Sc2GaN3 (space group P-3m1), (10-10) surface, 10.9 Å film
functional: DFT-PBE
mean NN distance: 2.066 Å
slab thickness between the outermost nuclei: 9.839 Å
shortest interatomic contact: 1.909 Å